First-principles data

[r2SCAN+U] GaVO3 (space group R-3): computed band gap = 1.34 eV
[r²SCAN] MoTiC2 (space group P63/mmc, #194): formation energy = -0.63 eV/atom